compound; symmetry; system; method; work function [eV]
Al2Eu3P4; C2/c, No. 15; (001) slab, top layer a half-occupied layer of Eu, then Al; r2SCAN; 2.63
AuZr2; I4/mmm, No. 139; (101) slab, top layer Au, then Zr; r2SCAN; 4.19